Computed values

CH3Cl* → CH3* + Cl* on Al/Cu-terminated η2-CuAl(001) (axes b < c < a); rev-vdW-DF2 (remark: not checked against measurements); surface reaction energy ΔE, each adsorbate in its own cell -2.19 eV
Si2Zr (Cmcm), interstitial Ga diffusion, c < a < b setting; optB86b-vdW on r2SCAN geometries (remark: not checked against measurements); migration energy along [100] 0.96 eV; migration energy in the (010) plane 0.98 eV; upper bound on the 3D migration barrier 3.42 eV; dissolution energy of Ga at the rate-limiting saddle point (reference: bulk gallium) 3.88 eV
aminated m-HfO2(001) surface with bridging NH2 and bridging OH coverages of 3.8 and 3.8 nm⁻², respectively, C atom (bonded to 2 O, and to O of the surface) of intact adsorbed CO2, adsorbed at an areal density of 0.95/nm²; r2SCAN ΔSCF on r2SCAN+rVV10 geometries (remark: not checked against measurements; the surface is metastable, as it has a lower form; at best metastable, as a reacted form is lower); initial-state contribution to the C 1s core-level shift relative to C bonded to 2 O in gas-phase CO2 -1.37 eV
CH3OH* → CH2OH* + H* step on the (0001) facet of Ru precovered with 1.3 DMPD per nm², 1.59 nm² cell, dmpd: 2,4-dimethylpentadienyl; RPBE//rev-vdW-DF2; E_a from the adsorbed reactant 0.87 eV; E_a,rev (from separately adsorbed products) 0.81 eV